Simulation summary

[optB88-vdW] La2Rh3ZnGe4 in P-4m2, neutral Ge vacancy (site 3 of 3), 30-atom supercell, referenced to the pure elements (remark: doubtful: it includes the strain energy of another functional's geometry): E_form = 1.2 eV
[r²SCAN+SOC] K2PdS2(010) in Cmc21, 22.9 Å slab (remark: doubtful: it includes the strain energy of another functional's geometry): surface formation energy = 0.6 J m-2
[PBEsol] TaRhCoZn in F-43m: lattice parameter along the a axis = 6.001 Å, theoretical density = 12.54 g/cm3, nearest-neighbor distance averaged over all atoms = 2.599 Å, shortest interatomic distance = 2.599 Å
[r2SCAN] MgRuNiGa in F-43m, neutral antisite Ni on the Mg sublattice, 32 atoms per supercell: mean outward displacement of first-shell atoms from the defect site = -0.085 Å, max. displacement of host atoms = 0.119 Å
[PBEsol] K5LiSb2(10-10) in R-3m, 8.6 Å slab: work function Φ = 2.4 eV
[SG4] TaMoC2 in P-6, neutral Mo vacancy (3-fold site), 36 atoms per supercell: DOS within ~0.4 eV of EF = 0.330 states/eV per atom
[PBEsol] Cs2MgCl4(100) in I4/mmm, 10.1 Å slab: conduction band minimum below the vacuum level = 1.4 eV
[EAM (force field)] Ta3Au2 in I4/mmm (remark: doubtful: it relaxed to a cell whose proportions differ from the given one's by over 8%): bulk modulus = 159 GPa
[LDA] Au3Ag in P-6m2: DOS within ~0.2 eV of EF = 0.294 states/eV per atom, average Fermi velocity = 12.68 10⁵ m/s
[r2SCAN] In3Al2PSb4 in R3m, As substituting for Sb (site 2 of 4), 1 in 16: lattice parameter along the a axis = 4.423 Å, lattice parameter c = 54.04 Å, mean dopant-site bond length (CN = 4) = 2.654 Å, atomic volume change ΔΩ/Ω0 = -1.124 %
[OFR2] TiW in Pmmn, neutral W vacancy (next to 8 Ti and 6 W), 32 atoms per supercell: DOS within ~0.4 eV of EF = 1.332 states/eV per atom
[PBEsol] barium aluminum niobate in Fm-3m, Bi-on-Nb substitution, 1/4 substitution: calculated max. energy gap near EF = 1.800 eV, calculated highest occupied to lowest unoccupied eigenvalue gap = 1.800 eV
[PET-OMAD-S (machine-learned potential)] HfZr5Al2N2 in Amm2: modulus of rigidity (Hill average) = 76.47 GPa, Young's modulus E in the Hill approximation = 190.8 GPa, max. Γ phonon freq. (computed cell) = 523.9 cm-1, mixing energy relative to Hf3AlN and Zr3AlN in the Cmcm structure = 1.011 meV/atom, Hill-averaged Poisson ratio = 0.248, polycrystalline longitudinal sound velocity = 5.700 km s⁻¹
[HSE06] Pt2Zn4AlSi, (11-20) film, about 10 Å thick (on the ordered crystal's own axes): work function Φ = 4.8 eV
[LDA] Sn3Te(110) in P4/mmm, 12.3 Å slab (remark: doubtful): DOS within ~0.2 eV of EF = 0.489 states/eV per atom
[r2SCAN] Mg8Pd2Sn3(100) in Cmmm, 8.7 Å slab: work function Φ = 4.0 eV
[HSE06] InGa6P5As2 in R3m, neutral P vacancy (site 5 of 5), 42 atoms per supercell (remark: doubtful): net magnetic moment of the simulation cell (spin only) = 1 Bohr magnetons, maximum atom-resolved spin moment = 0.148 Bohr magnetons
[WC] Ca3SeC3 in P-6m2: electron effective mass m* = 1.16 m₀
[HSE06] LiLa2NbO6 in P21/c, (010) surface, 11.5 Å film: conduction band minimum below the vacuum level = 1.6 eV
[LDA] In3Al2PAs4(100) in Imm2, 6.2 Å slab: calculated band gap = 0.3 eV
[HSE06+D3] Li2HfBr6 in P-31m, two-dimensional structure, thickness of 2 layers: ionization potential (IP) = 8.1 eV
[mBEEF] YNi2Zn4, (100) film, about 10 Å thick (on the ordered crystal's own axes), with Ag for the outermost Zn: calculated band gap = 0.0 eV
[PET-OMat-S (machine-learned potential)] Al5N4P in Imm2: average volume per atom = 12 Å^3/atom
[HSE06] Hf9TiIn2 in P4/mmm, neutral In interstitial, 24-atom cell: DOS within ~0.4 eV of EF = 0.674 states/eV per atom
[HSE06] Na5Cl4Br(110) in C2/m, 3.8 Å slab: surface formation energy = 0.3 J m-2
[HISS] Ba2InTe4(100) in P21/m, 7.8 Å slab (remark: doubtful): work function Φ = 4.7 eV
[HSE06] V4Mo3 in R-3m, neutral Mo vacancy (next to 8 V), 28 atoms per supercell: DOS within ~0.4 eV of EF = 0.738 states/eV per atom
[r2SCAN] CoGa2S4 in I-4, In substituting for Co, 20% In: lattice parameter along the a axis = 5.328 Å, lattice parameter c = 10.38 Å, mean dopant-site bond length (CN = 4) = 2.472 Å, atomic volume change ΔΩ/Ω0 = 1.843 %
[HSEsol] NbRu2Ni in P4/mmm: DOS within ~0.4 eV of EF = 0.565 states/eV per atom
[HSE06] Mg2AgInS4 in I-42m, Ga-on-Mg substitution, 1/10 substitution (remark: doubtful: the moment doesn't fit the electron count, so bands are partly filled on this k-mesh): calculated max. energy gap near EF = 2.281 eV, calculated highest occupied to lowest unoccupied eigenvalue gap = 0.000 eV, net magnetic moment of the simulation cell (spin only) = 0.750 Bohr magnetons, maximum atom-resolved spin moment = 0.178 Bohr magnetons
[r2SCAN] Cd3Zn3S2Se4 in Cm, Br-on-S substitution (site 2 of 2), 1/6 substitution: lattice parameter along the a axis = 15.38 Å, length of lattice vector b = 4.125 Å, lattice parameter c = 9.897 Å, mean dopant-site bond length (CN = 4) = 2.813 Å, atomic volume change ΔΩ/Ω0 = 2.635 %
[r²SCAN+rVV10] SrNiSi2 in R3m, (11-20) surface, 3.9 Å film: surface formation energy = 1.2 J m-2